{"compound": "SiCl4 adsorbed on amorphous SiO2 with 4.1 Si-CH3 per nm²", "system": "coverage 0.69 per nm², intact", "method": "CCSD(T)-corrected RPA+rSE//r2SCAN+rVV10", "remark": "not checked against measurements; one small patch, and a learned potential made the glass; at best metastable, as a reacted form is lower in r2SCAN+rVV10", "adsorption energy (negative if bound) [eV]": -0.39}
{"compound": "amorphous quaternary In-Ga-Zn-O oxide, In:Ga:Zn = 2:1:1 by atom count", "method": "r²SCAN", "remark": "a learned potential made the glass", "share of Zn atoms with coordination number 3 [%]": 3, "share of Zn atoms with coordination number 4 [%]": 76, "share of Zn atoms with coordination number 5 [%]": 18, "share of Zn atoms with coordination number 6 [%]": 2}
{"compound": "NiAl", "space_group": "Pm-3m", "method": "RPBE on rescaled r2SCAN geometries", "remark": "not checked against measurements", "bulk ballistic conductance per area at 300 K (along [1-21]) [×10¹⁵ S/m²]": 1.01}
{"compound": "the reaction CH3* → CH2* + H* on Al/Sc-terminated Al3Sc(111)", "method": "harmonic transition-state theory on rev-vdW-DF2", "remark": "this method missed its lab check on barriers", "log10 of the forward rate constant in s⁻¹ (200 °C)": 3.8, "log10 of the forward rate constant in s⁻¹ (300 °C)": 5.4, "log10 of the forward rate constant in s⁻¹ (400 °C)": 6.5, "log10 of the backward rate constant in s⁻¹ (300 °C, per site at unit coverages)": 2.1}